Computed values

LAK on r2SCAN geometries predicts that a Ga atom (neighbours O at 1.80, 1.84, 1.88 and 1.90 Å; nearest metal Ga at 2.87 Å; 1.88 Å from the defect) at an O vacancy (charge +2; the missing O was bonded to 2 Ga and 1 Zn; nearest metals Ga at 1.9 Å, Zn at 2.1 Å, Ga at 2.6 Å, Ga at 3.4 Å and Ga at 3.4 Å) in amorphous In-Ga-Zn oxide (In:Ga:Zn = 1:4:1) (remark: such values missed their lab check; a learned potential made the glass; includes a lasting rearrangement of the glass) has a ⁷¹Ga quadrupolar coupling constant C_Q of 27.4 MHz and a quadrupolar asymmetry of 0.44.
HSE06 on r2SCAN geometries predicts that a Ga atom (bonded to 4 O; 3.34 Å from the defect) at interstitial H (charge -1; as H on metal; nearest metals Ga at 1.7 Å, Ga at 1.9 Å, Ga at 2.8 Å, Ga at 3.2 Å and Ga at 3.3 Å) in amorphous Ga2O3 (remark: such values missed their lab check; a learned potential made the glass; usually not the lowest form at this charge) has a ⁷¹Ga quadrupolar coupling constant C_Q of -21.4 MHz.
LAK on r2SCAN geometries predicts that a Ga atom (neighbours O at 1.87, 1.89 and 1.94 Å; H at 1.54 Å; nearest metal Ga at 3.04 Å; 1.54 Å from the defect) at an O vacancy with one H 2.0 Å away (charge -1; as H on metal; the missing O was bonded to 3 Ga; the metals nearest to the vacant site are Ga at 1.2 Å, Ga at 1.5 Å, Ga at 2.9 Å, Ga at 3.3 Å and Ga at 3.5 Å) in a-GaZnO (Ga:Zn = 5:1) (remark: such values missed their lab check; a learned potential made the glass; metals trap two of the electrons; includes a lasting rearrangement of the glass) has a ⁷¹Ga quadrupolar coupling constant C_Q of -31.8 MHz and a quadrupolar asymmetry of 0.29.
r2SCAN meta-GGA gives a Ga atom (bonded to 4 O; 1.91 Å from the defect) at an O vacancy (charge +2; the missing O was bonded to 2 Ga; nearest metals Ga at 1.9 Å, Ga at 2.7 Å, Ga at 2.8 Å, In at 2.8 Å and Ga at 3.1 Å) in amorphous In-Ga oxide (In:Ga = 1:2) (remark: such values missed their lab check; a learned potential made the glass) a ⁷¹Ga quadrupolar coupling constant C_Q of -14.8 MHz and a quadrupolar asymmetry of 0.88.
HSE06 on r2SCAN geometries gives a Ga atom (bonded to 4 O; 3.00 Å from the defect) at interstitial H (charge -1; as H on metal; nearest metals Zn at 1.7 Å, Zn at 1.7 Å, Ga at 2.6 Å, Ga at 3.0 Å and Zn at 3.4 Å) in a-GaZnO (Ga:Zn = 1:1) (remark: such values missed their lab check; a learned potential made the glass; the structure isn't a minimum in HSE06; usually not the lowest form at this charge) a ⁷¹Ga quadrupolar coupling constant C_Q of -24.9 MHz.
r2SCAN meta-GGA gives a Ga atom (bonded to 4 O; 3.44 Å from the defect) at an O vacancy holding two H (charge +2; as one H on metal and a hydroxyl; the missing O was bonded to 2 Ga and 2 Zn; nearest metals Ga at 1.7 Å, Ga at 2.3 Å, Zn at 2.4 Å, Zn at 2.5 Å and Ga at 3.5 Å) in a-GaZnO (Ga:Zn = 2:1) (remark: such values missed their lab check; a learned potential made the glass) a ⁷¹Ga quadrupolar coupling constant C_Q of 22.3 MHz and a quadrupolar asymmetry of 0.72.
r2SCAN meta-GGA predicts that a Ga atom (with a share of the trapped electrons; neighbours O at 1.91, 1.92 and 2.09 Å; nearest metal In at 2.82 Å; 2.26 Å from the defect) at an O vacancy holding one H (charge -1; as H on metal; the missing O was bonded to 1 In, 1 Ga and 1 Zn; nearest metals In at 1.8 Å, Zn at 2.1 Å, Ga at 2.3 Å, In at 3.2 Å and In at 3.3 Å) in amorphous InGaZnO_x (In/Ga/Zn molar ratio 2/3/1) (remark: such values missed their lab check; a learned potential made the glass; it may ionize in a larger cell; metals trap two of the electrons, and in HSE06 such forms are almost never as stable as charge +1; includes a lasting rearrangement of the glass) has a ⁷¹Ga quadrupolar coupling constant C_Q of -28.3 MHz and a quadrupolar asymmetry of 0.79.
HSE06 on r2SCAN geometries predicts that a Ga atom (bonded to 4 O at 1.83 to 1.91 Å) in amorphous InGaZnO_x (In/Ga/Zn molar ratio 1/3/2) (sample 6, generated by quenching, no defect introduced) (remark: such values missed their lab check; a learned potential made the glass) has a ⁷¹Ga quadrupolar coupling constant C_Q of 21.0 MHz.
r2SCAN meta-GGA predicts that a Ga atom (bonded to 5 O; to 6 O without the defect; 3.73 Å from the defect) at interstitial H (charge -1; as a hydroxyl; nearest metals Zn at 2.3 Å, Zn at 2.4 Å, Zn at 2.6 Å, Ga at 2.8 Å and Ga at 3.5 Å) in amorphous In-Ga-Zn oxide (In:Ga:Zn = 1:2:1) (remark: such values missed their lab check; a learned potential made the glass; metals trap two of the electrons, and in HSE06 such forms are almost never as stable as charge +1; includes a lasting rearrangement of the glass) has a ⁷¹Ga quadrupolar coupling constant C_Q of 14.6 MHz and a quadrupolar asymmetry of 0.26.
HSE06 on r2SCAN geometries predicts that a Ga atom (bonded to 5 O; 3.38 Å from the defect) at interstitial H (charge -1; as a hydroxyl; nearest metals Ga at 2.3 Å, Ga at 2.7 Å, Ga at 2.7 Å, Ga at 2.7 Å and In at 2.8 Å) in a-InGaO (In:Ga = 1:5) (remark: such values missed their lab check; a learned potential made the glass; metals trap two of the electrons, and in HSE06 such forms are almost never as stable as charge +1; includes a lasting rearrangement of the glass) has a ⁷¹Ga quadrupolar coupling constant C_Q of 13.4 MHz.
HSE06 on r2SCAN geometries predicts that a Ga atom (bonded to 4 O; 3.78 Å from the defect) at interstitial H (charge +1; as a hydroxyl; nearest metals Ga at 2.3 Å, Zn at 2.4 Å, Zn at 2.5 Å, Zn at 2.5 Å and Ga at 2.9 Å) in reduced-density amorphous InGaZnO₄ (ρ = 5.53 g cm⁻³) (remark: such values missed their lab check; a learned potential made the glass) has a ⁷¹Ga quadrupolar coupling constant C_Q of 25.0 MHz.
LAK on r2SCAN geometries gives a Ga atom (bonded to 4 O; 3.53 Å from the defect) at interstitial H (charge -1; as H on metal; nearest metals In at 1.9 Å, In at 2.0 Å, In at 2.7 Å, In at 2.9 Å and In at 3.5 Å) in amorphous InGaZnO_x (In/Ga/Zn molar ratio 4/1/1) (remark: such values missed their lab check; a learned potential made the glass; usually not the lowest form at this charge) a ⁷¹Ga quadrupolar coupling constant C_Q of 9.8 MHz.